1. LuO(OH) (lutetium oxyhydroxide) (space group Pnma): DFT (PBEsol) calculated VBM–CBM gap 3.72 eV